Calculated properties

crystal; space group; system; method; result
TiOs2Si; Fm-3m, no. 225; -; r2SCAN meta-GGA; "a-axis lattice constant 6.009 Å; crystal density 13.97 g/cc; ⟨d_NN⟩ 2.602 Å; average distance from Os to its 8 nearest neighbors 2.602 Å"
CaLaAgTe3; P2_1/m, no. 11; (010) surface plane, 4.3 Å thick; HSE06 hybrid DFT; electron affinity χ 3.45 eV
YTlSSe; P6_3mc, no. 186; substitutional phosphorus impurity at the selenium site, 1 out of 8; r2SCAN meta-GGA; "a-axis lattice constant 4.088 Å; lattice constant c 15.19 Å; average nearest-neighbor distance at the 6-coordinate dopant site 2.924 Å; relative change in volume per atom -0.716 %"
Li2CdSiTe3Se; Cm, no. 8; -; r2SCAN meta-GGA; atomic volume 28.8 Å³/atom
InGaNAs; Cm; -; PET-OMAD-S (machine-learned potential); atomic volume 18.8 Å³/atom
SnNb2O6; C2/c, no. 15; (001) surface plane, 8.3 Å thick; DFT (PBEsol); electron affinity χ 4.60 eV
RuNi2Cu; P4/mmm, no. 123; -; r2SCAN meta-GGA; ΔE_f 0.10 eV per atom
Cu2HgGeS3Te; Cm, no. 8; (010) surface plane, 4.0 Å thick; HSE06 hybrid DFT; computed E_g^dir 2.281 eV
CaInBr3; -; film, in (010) orientation,, slab thickness of about 14 Å; DFT (PBEsol); electron affinity χ 2.96 eV
SrMgZnGa2; I-4m2, no. 119; -; r2SCAN meta-GGA; "a-axis lattice constant 4.408 Å; lattice constant c 11.27 Å; crystal density 4.807 g/cc; ⟨d_NN⟩ 2.763 Å; shortest interatomic distance 2.531 Å"
ZrNi2Ge3; I4/mmm, no. 139; (001) surface plane, 11.9 Å thick; DFT (PBEsol); density of states within about 0.2 eV of the Fermi energy 0.651 states/eV per atom
ZrPtGa2; Pnma, no. 62; neutral missing platinum atom, 32 atoms/cell; r2SCAN meta-GGA; density of states within about 0.4 eV of the Fermi energy 0.304 states/eV per atom